Al2Sn2Se5 [C2/m] / r2SCAN+rVV10 / formation energy per atom -0.64 eV per atom
Cs<sub>2</sub>Np<sub>2</sub>Se<sub>5</sub> [Cmce] / r2SCAN+rVV10 / formation energy per atom -1.59 eV per atom
Ag<sub>2</sub>La<sub>2</sub>Sn<sub>3</sub> [Cmcm] / DFT (r2SCAN) / formation energy per atom -0.65 eV per atom
Cl<sub>6</sub>LiTl<sub>3</sub> [P2<sub>1</sub>/c] / r2SCAN+rVV10 / formation energy per atom -1.31 eV per atom
Ca4GeBr4 [C2/m] / r2SCAN+rVV10 / formation energy per atom -1.79 eV per atom
Nb2Fe5GaB2 [P4/mbm] / DFT (r2SCAN) / formation energy per atom -0.22 eV per atom
Li2CaPaF8 [I-4] / DFT (r2SCAN) / formation energy per atom -3.86 eV per atom
Hf2Pd5Pt [Pbam] / DFT (r2SCAN) / formation energy per atom -0.93 eV per atom
K3FeTe2O9 [P-3m1] / r2SCAN+U / formation energy per atom -1.53 eV per atom
AgSb<sub>3</sub>Te<sub>4</sub> [I4/mmm] / r2SCAN+rVV10 / formation energy per atom -0.03 eV per atom
Am<sub>2</sub>(CO<sub>3</sub>)<sub>2</sub>(C<sub>2</sub>O<sub>4</sub>)·2H<sub>2</sub>O [Amm2] / DFT (r2SCAN) / formation energy per atom -1.76 eV per atom
Pu<sub>3</sub>S<sub>8</sub>SnTl<sub>3</sub> [R-3m] / r2SCAN+rVV10 / formation energy per atom -1.28 eV per atom